Crystal, Space group, System, Functional, Remark, Result
Nb₂CuZn₃, P6₃/mmc, "Li incorporated on the Zn sublattice, 1/18 substitution", HSE06, -, electronic DOS in a window of about ±0.4 eV centered on the Fermi energy 0.652 states/eV per atom
Ru₃As₂, P3̄m1, -, r²SCAN+SOC, -, electronic DOS in a window of about ±0.4 eV centered on the Fermi energy 0.649 states/eV per atom
Ba₂SrFeO₆, I4/m, -, PBEsol, -, electronic DOS in a window of about ±0.4 eV centered on the Fermi energy 0.532 states/eV per atom; DOS spin polarization near E_F -47.80 %; max. atomic spin moment m_s 2.236 Bohr magnetons
Mg₂Ir₅B₂Ge, P4/mbm, "Ga incorporated on the B sublattice, 1/8 substitution", PBEsol, -, electronic DOS in a window of about ±0.4 eV centered on the Fermi energy 0.195 states/eV per atom
BaCuBi, P6̄m2, -, LAK, -, electronic DOS in a window of about ±0.4 eV centered on the Fermi energy 0.283 states/eV per atom
ordered Hf₀.₅Ti₀.₅Te₂, Imma, "Nb incorporated on the Hf sublattice, 1/4 substitution", HSE06, -, electronic DOS in a window of about ±0.4 eV centered on the Fermi energy 0.319 states/eV per atom
Rh₇Co, Fm3̄m, -, HISS, not the ground state, electronic DOS in a window of about ±0.4 eV centered on the Fermi energy 0.663 states/eV per atom; DOS spin polarization near E_F -1.50 %; max. atomic spin moment m_s 2.598 Bohr magnetons
Y₅Pt₂Ag, I4/mcm, "neutral Pt-site vacancy, 32-atom supercell", optB88-vdW, -, electronic DOS in a window of about ±0.4 eV centered on the Fermi energy 1.136 states/eV per atom
MgLa₂Y, P4mm, -, PBEsol, -, electronic DOS in a window of about ±0.4 eV centered on the Fermi energy 1.242 states/eV per atom
delafossite PdCoO₂, R3̄m, "Sc incorporated on the Co sublattice, 1/7 substitution", r²SCAN+rVV10, -, electronic DOS in a window of about ±0.4 eV centered on the Fermi energy 0.184 states/eV per atom
Pd3ZnIn2, P4/mmm, "Pt substituting for Pd (next to 4 In, 6 Pd and 4 Zn), 1 in 12", HSE06, -, electronic DOS in a window of about ±0.4 eV centered on the Fermi energy 0.299 states/eV per atom
Mg8Ag6AlGa, I4/mmm, -, AM05, -, electronic DOS in a window of about ±0.4 eV centered on the Fermi energy 0.296 states/eV per atom
Sr₂Au₄Ge₃Sb, C222, "La incorporated on the Sr sublattice, 1/6 substitution", WC, -, electronic DOS in a window of about ±0.4 eV centered on the Fermi energy 0.372 states/eV per atom
NbNiTe₅, P2₁/m, "Co incorporated on the Ni sublattice, 1/4 substitution", PBEsol, -, electronic DOS in a window of about ±0.4 eV centered on the Fermi energy 0.402 states/eV per atom
Hf₃W₃C₄Si₂, P3m1, -, r²SCAN+SOC, -, electronic DOS in a window of about ±0.4 eV centered on the Fermi energy 0.401 states/eV per atom
V₄SbSe₈, I4̄m2, -, TASK, -, electronic DOS in a window of about ±0.4 eV centered on the Fermi energy 0.420 states/eV per atom; DOS spin polarization near E_F 68.40 %; max. atomic spin moment m_s 2.182 Bohr magnetons